DFT results

## α-cristobalite SiO2(101) with 4.9 single silanols per nm², reaction O-H* + O-HfCl3* → (O)2HfCl2* + HCl (later ligand exchange; following O-H* + HfCl4 → O-HfCl3* + HCl; the grafted Hf is bonded to one O and one OH of the surface), 1.63 nm² cell
r2SCAN+rVV10 results
zero-point correction to the activation barrier: -0.15 eV
zero-point energy correction to the reaction energy to the separated products: -0.16 eV

## amorphous InGaZnO4 (cooled at 270 K/ps), In atom (bonded to 7 O at 2.14 to 2.36 Å), defect-free, quenched sample 4
r2SCAN with semicore states results
remark: such values missed their lab check, which had only other elements; a learned potential made the glass; the sign means little, as η is near 1
¹¹⁵In quadrupolar coupling constant C_Q: 116 MHz

## (0001)-oriented β-Si$_{3}$N$_{4}$ capped with F and NH at respective areal densities of 6.0 and 6.0 per nm², etch step (*N)2(*NH)SiF + HF(g) + H2O(g) → (*N)2SiF2···*NH2 + H2O(g) (HF adding across the Si-N back bond (to *NH), with H2O as the proton's relay), 1.50 nm² cell
r2SCAN+rVV10 results
change Δp in the outward component of the cell's electric dipole moment from the starting surface to the activated complex: 0.02 e Å
shift in the out-of-plane dipole per cell relative to the pre-step surface (positive toward vacuum, after reaction and loss of any volatile product): -0.18 e Å

## amorphous HfO$_{2}$ surface with an OH density of 6.7 nm⁻², reaction O-H* + Hf(NMe2)4 → O-Hf(NMe2)3* + HNMe2 (Hf(NMe2)4 = tetrakis(dimethylamido)hafnium) at a full inhibitor layer of trichloro(propyl)silane (bound by Si(nPr)Cl3 + H* → SiC3H7Cl2* + HCl; 2.5 per nm²), 1.19 nm² cell
ωB97M-V//r2SCAN+rVV10 results
remark: not checked against measurements; a higher saddle may lie on the way; a surface atom is drawn up, over an unknown barrier; an unconfirmed saddle; one patch of a glass that a learned potential made
apparent activation energy relative to the separated reactants: 0.69 eV
E$_{TS}$ − E$_{IS}$, with the adsorbed state as initial state (IS): 1.76 eV
increase in TS energy caused by the inhibitor, relative to the uninhibited surface, each at its best site: 2.82 eV

## RuO4 adsorbed on Si(100)-(2×1), with one H on each dimer atom, coverage 0.85 per nm², reacted: split into RuO2 (on Si) and 2 × O (on Si), 2 Ru-O bonds opened
HSE06-D3//r2SCAN+rVV10 results
remark: not checked against measurements; other products may be lower
energy of reactive adsorption from the gas phase, negative for exothermic adsorption: -8.24 eV

## CH3CH(CH3)CH2C(CH3)CH3 adsorbed on Ru(0001)
optB88-vdW//rev-vdW-DF2 results
remark: the same calculation in rev-vdW-DF2 missed its lab check
E$_{form}$ using CH$_{4}$ gas and H$_{2}$ gas as references: 3.63 eV

## amorphous Al2O3 with 7.2 OH per nm², reaction MoO2Br2 → MoO2Br* + Br*, 1.11 nm² cell
rev-vdW-DF2//r2SCAN+rVV10 results
remark: r2SCAN+rVV10 missed its lab check on barriers; one patch of a glass that a learned potential made; other bonds change too; the slab has a lower form
apparent activation energy relative to the separated reactants: -0.15 eV

## wurtzite AlN (P63mc), Mg on Al's site, charge -1, no free-carrier scattering, 1e20 defects/cm³, averaged over directions
r2SCAN + T-matrix and Boltzmann transport results
remark: this method missed its lab check on dopants that give free carriers
κ$_{L}$ (300 K, defect mass perturbation only): 342 W/mK

## the aqueous cleavage of the Si-C bond of Si(OH)3-CH3 (a cluster model of a low-k organosilicate) by HF, 3 further explicit waters, etchant at 1 mol/L, associative path
PBE0-D3(BJ)/SMD//B3LYP-D4 results
remark: this method missed its lab check
ΔG‡ at 25 °C (maximum rise in G from the reactants or any prior minimum): 159.4 kJ mol⁻¹
log10 k (Eyring, per bond, k in s⁻¹, 25 °C, 1 M etchant): -15.1

## H at the Σ11 (113)[1$\bar{1}$0] symmetric tilt grain boundary of fcc Ir, one solute atom per 0.86 nm²
DFT-PBEsol results
remark: only its sign in r2SCAN was checked against measurements
change in ideal work of separation per segregant atom, Rice-Wang thermodynamic model, segregant at its most favourable site on either fracture surface (negative if embrittling): -1.38 eV

## hydrogenated amorphous silicon nitride (a-SiN:H, 20 at.% H, Si$_{44}$N$_{62}$H$_{26}$ supercell), reaction Si-H + H2S → Si-SH + H2 of one molecule with one Si-H bond, at one 1.48 Å bond picked as typical, with the attacked Si bonded to 1 H and 3 N, and the leaving H to 1 Si
PBE0-D3(BJ) on r2SCAN+rVV10 geometries results
remark: barely checked against measurements; the glass is a bond-switching model; probably about 0.2 eV too low, to judge by coupled cluster on molecules
TS energy (relative to the isolated molecule and bare glass): 1.76 eV
barrier to reaction from the molecule's energetically most favourable state beside the bond: 1.39 eV

## Y-doped polar orthorhombic ZrO$_{2}$ (Pca2₁) with Y on 6.25% of cation sites and charge-compensating vacancies on 1.56% of O sites, (111) film at -2% biaxial strain, one quasi-random Zr30Y2O63 cell, single domain, axis 1 the long one and 3 along the polarization as counted from fluorite
DFT (LDA) results
remark: not checked against measurements
piezoelectric coefficient e$_{33}$: -2.36 C/m2
piezoelectric coefficient e$_{31}$: -0.27 C/m2
piezoelectric coefficient e$_{32}$: -1.94 C/m2
piezoelectric coefficient e$_{15}$: 0.02 C/m2
piezoelectric coefficient e$_{24}$: 0.87 C/m2